zinc-blende ZnSe (space group F-43m), vacancy of Se, net spin 1 μB at charge +1 and 0 μB at charge 0
functional: r2SCAN
remark: one charge is never the lowest (negative U); such values missed their lab check
E_rel (q = 0, from the q = +1 geometry): 1.25 eV

heavily chlorine-doped GaN (P63mc, 2.78% of the nitrogen replaced, 1.2×10²¹ dopant atoms/cm³), periodically doped with neutral impurities, r2SCAN cell parameters from before doping, excluding SOC
functional: r2SCAN
remark: not checked against measurements
EF − EC (rigid-band approximation, undoped host at the same electron concentration): 1.797 eV
Fermi-level density of states N(EF) for the same number of electrons in rigid host bands: 3.4e+21 per eV per cm³

V_O near the a-Al2O3/β-Ga2O3(-201) interface, 3.3 Å into the β-Ga2O3 from interface 1, total charge +2, reaction: H in the O vacancy + H on a nearby anion → the vacancy + H2
functional: r2SCAN + transition-state theory with a kT/h prefactor
remark: one path at one site in one model; not checked against measurements
common logarithm of the forward rate coefficient in s⁻¹, with zero-point correction, at 125 °C: -5.9
common logarithm of the forward rate coefficient in s⁻¹, with zero-point correction, at 400 °C: 2.0
log10 kr (s⁻¹, ZPE-corrected, T = 125 °C): 0.7
log10 kr (s⁻¹, ZPE-corrected, T = 400 °C): 5.9

amorphous In-Zn-O with In:Zn = 1:3, O atom (of a hydroxyl; neighbours Zn at 1.94 Å (which has 4 O), Zn at 2.14 Å (5 O), In at 2.45 Å (4 O); H at 0.977 Å; 0.98 Å from the defect) at interstitial H (charge -1; as a hydroxyl; nearest metals Zn at 2.4 Å, Zn at 2.9 Å, In at 2.9 Å, Zn at 2.9 Å and In at 3.0 Å)
functional: HSE06 ΔSCF on r2SCAN geometries
remark: a learned potential made the glass; it may ionize in a larger cell; metals trap two of the electrons, and in HSE06 such forms are almost never as stable as charge +1; includes a lasting rearrangement of the glass; without the cell's charged background, about 0.2 eV higher per unit of positive charge
O 1s core-level binding energy shift relative to the O average in the defect-free film: 1.19 eV